Computed values

[DFT (PBEsol)] WNi6Zn [P4/mmm, tetragonal], +2% (001) biaxial strain, out-of-plane dimension fixed (remark: without LO-TO splitting): highest zone-center phonon frequency = 264 cm-1